We ran r²SCAN on orthorhombic Ti6HfNb2In3 (Cmmm, no. 65) (+1.2% equibiaxial strain in (001)) and found that its density of states N(E) averaged over approximately EF ± 0.4 eV is 1.111 states/eV per atom, its total energy per atom referenced to zero strain is 2.276 meV/atom and its mean in-plane normal stress in the tension-positive convention is 1.616 GPa. We ran r2SCAN+SOC on orthorhombic Mo2Ru2CoIrSi6 (Fmm2, no. 42) (strained +3.6% in shear between [010] and [001]) and found that its density of states N(E) averaged over approximately EF ± 0.4 eV is 0.401 states/eV per atom, its total energy per atom referenced to zero strain is 2.177 meV/atom and its shear stress is 1.474 GPa. When monoclinic MgHfZrIn (P2/m, no. 10) is calculated with HSE, the density of states N(E) averaged over approximately EF ± 0.4 eV is 0.640 states/eV per atom and the Γ-point frequency of the computational cell's topmost phonon branch is 269.4 cm⁻¹. When monoclinic Zr2ZnN (C2/m, no. 12) is calculated with r2SCAN+rVV10, the density of states N(E) averaged over approximately EF ± 0.4 eV is 0.438 states/eV per atom.